First-principles data

Q: What does r2SCAN+rVV10 give for a 2-atom Cu cluster on bare Si(100), with buckled dimers (p(2×2)) (unreacted with the surface) (remark: this method missed its lab check; may include a change of the surface itself; an atom lies within the surface)?
A: The energy of the heaped or upright form less the flat-lying form is 0.30 eV.

Q: What does GGA-PBEsol give for Cu2 adsorbed on the α-cristobalite SiO2(101) surface with 4.9 Si-H groups per nm² (unreacted with the surface) (remark: the same calculation in r2SCAN+rVV10 missed its lab check)?
A: The energy of the heaped or upright form less the flat-lying form is 0.46 eV.

Task: estimate the GGA-PBEsol result for a 5-atom Ta cluster on bare MgO(100) (unreacted with the surface) (remark: the same calculation in r2SCAN+rVV10 missed its lab check; the program warned about an electronic state; the flat form isn't level).
Answer: energy of the heaped or upright form less the flat-lying form -2.46 eV

Task: estimate the r2SCAN+rVV10 result for a 3-atom Co cluster on monolayer MoSe2 (unreacted with the surface) (remark: this method missed its lab check; rests on an intact structure that is metastable against reacting with the surface; the flat form isn't level).
Answer: energy of the heaped or upright form less the flat-lying form -0.09 eV

Q: What does HSE06+D3(BJ)//r2SCAN+rVV10 give for 4-atom Al nanocluster on ML h-BN (unreacted with the surface) (remark: the same calculation in r2SCAN+rVV10 missed its lab check)?
A: The energy of the heaped or upright form less the flat-lying form is -0.06 eV.

Task: estimate the GGA-PBEsol result for gold cluster containing 6 atoms, supported on titanium(0001) (unreacted with the surface) (remark: the same calculation in r2SCAN+rVV10 missed its lab check; the program warned about an electronic state; the slab's magnetism may be an artefact).
Answer: energy of the heaped or upright form less the flat-lying form 1.43 eV

Q: What does GGA-PBEsol give for a 6-atom Cu cluster on hydroxylated monoclinic HfO2(-111), with 2.3 terminal OH and 2.3 bridging OH per nm² (unreacted with the surface) (remark: the same calculation in r2SCAN+rVV10 missed its lab check)?
A: The energy of the heaped or upright form less the flat-lying form is -0.07 eV.

Task: estimate the RPBE result for a 6-atom Ni cluster on W(110) (unreacted with the surface) (remark: the same calculation in r2SCAN+rVV10 missed its lab check).
Answer: energy of the heaped or upright form less the flat-lying form 1.30 eV

Task: estimate the GGA-PBEsol result for indium cluster containing 6 atoms, supported on molybdenum(110) (unreacted with the surface) (remark: the same calculation in r2SCAN+rVV10 missed its lab check; a larger cell may hold a lower, longer shape).
Answer: energy of the heaped or upright form less the flat-lying form 1.05 eV

Task: estimate the RPBE result for Ru_5 adsorbed on NH-for-N substituted TiN(111) (the next N layer fully replaced by NH) (unreacted with the surface) (remark: the same calculation in r2SCAN+rVV10 missed its lab check; a much lower form may have been missed; rests on an intact structure that is metastable against reacting with the surface; an idealized termination).
Answer: energy of the heaped or upright form less the flat-lying form -4.30 eV

Q: What does GGA-PBEsol give for tantalum cluster containing 5 atoms, supported on aluminum(111) (unreacted with the surface) (remark: the same calculation in r2SCAN+rVV10 missed its lab check; a larger cell may hold a lower, longer shape; rests on an intact structure that is metastable against reacting with the surface)?
A: The energy of the heaped or upright form less the flat-lying form is 0.03 eV.

Task: estimate the rev-vdW-DF2 result for a 5-atom Au cluster on bare β-Si3N4(0001) (unreacted with the surface) (remark: the same calculation in r2SCAN+rVV10 missed its lab check; the surface is metastable, as it has a lower form; the flat form isn't level).
Answer: energy of the heaped or upright form less the flat-lying form -0.08 eV

Q: What does GGA-PBEsol give for Co_5 on single-layer WS2 (unreacted with the surface) (remark: the same calculation in r2SCAN+rVV10 missed its lab check; the flat form isn't level)?
A: The energy of the heaped or upright form less the flat-lying form is -1.48 eV.

Task: estimate the GGA-PBEsol result for Co5 cluster adsorbed on the bare theta-TaN(0001) surface with Ta termination (unreacted with the surface) (remark: the same calculation in r2SCAN+rVV10 missed its lab check; the program warned about an electronic state; its magnetic state differs between methods).
Answer: energy of the heaped or upright form less the flat-lying form 1.92 eV

Task: estimate the r2SCAN+rVV10 result for a 5-atom Sb cluster on graphene (unreacted with the surface) (remark: this method missed its lab check).
Answer: energy of the heaped or upright form less the flat-lying form -0.86 eV

Q: What does r2SCAN+rVV10 give for a 5-atom ruthenium nucleus on the clean AlN(10-10) surface (unreacted with the surface) (remark: this method missed its lab check; a larger cell may hold a lower, longer shape)?
A: The energy of the heaped or upright form less the flat-lying form is 0.22 eV.